clean (1̄11)-oriented monoclinic HfO₂ surface, As atom (bonded to 3 H, and to Hf of the surface) of intact adsorbed AsH3, adsorbed at an areal density of 0.76/nm² by PBEsol ΔSCF on r2SCAN+rVV10 geometries (remark: its lab check passed, but had no case like this; its calibration, in a metal, may not carry over) -> core-level As 3d5/2 binding energy (from the vacuum level of the adsorbate-free surface, calibrated to one measured line) 48.44 eV